Calculated properties

r2SCAN+rVV10 gives BSe6Y3 (Cmc21, orthorhombic) a zz component of the B electric-field-gradient tensor in its principal axis system of 0.155 ×10²¹ V/m², a B quadrupolar asymmetry parameter ηQ of 0.69, a modulus of the boron nuclear quadrupole coupling e²Qq/h of 0.152 MHz and a max. NQR freq. (B) of 0.082 MHz.